cubic ordered Ga₀.₂₅Al₀.₇₅P [P4̄3m, No. 215], Be substitutional on Ga (Be_{Ga}), an ordered alloy
functional: r2SCAN
Bader charge of the Be atom in charge state -1: 1.61 e

luzonite Ga3AlAs4 [P-43m], Be on Al's site, an ordered alloy
functional: r2SCAN
Bader charge of the Be atom in charge state -1: 1.57 e

monoclinic Bi1 Sb1 Te3 [P2/m, No. 10], Be substitutional on Bi (Be_{Bi}), an ordered alloy
functional: r2SCAN+rVV10
Bader charge of the Be atom in charge state -1: 1.55 e